DFT results

According to RPBE, F diffusion along the Σ3 (112)[1-10] symmetric tilt grain boundary in fcc Ir (remark: the same calculation in r2SCAN missed its lab check) has a relative energy of substitutional F, referenced to the most stable F state there of 0.00 eV, a substitutional fluorine–iridium vacancy pair energy relative to the most stable fluorine state there of 0.97 eV and an interstitial F energy relative to the most stable F site there of 1.21 eV.
At the r²SCAN level, GB diffusion of F in fcc Rh, Σ9 (221)[1-10] symmetric tilt boundary (remark: this method missed its lab check) shows a relative energy of substitutional F, referenced to the most stable F state there of 0.00 eV, a substitutional fluorine–rhodium vacancy pair energy relative to the most stable fluorine state there of 0.93 eV and an interstitial F energy relative to the most stable F site there of 0.46 eV.